First-principles data

At the r²SCAN+D3(BJ) level, CuAsSe2 in Pnma shows an energy of formation of -0.13 eV/atom. Experimentally, CuAsSe2 (phase not stated) has a formation enthalpy of -73.8 kJ/mol (298 K, EMF).